Calculated properties

Cu2BeGeTe2Se2 (#5)
functional: PBEsol0
enthalpy of mixing ΔH_mix from the I-4 end members BeCu2GeTe4 and BeCu2GeSe4: 24.64 meV atom⁻¹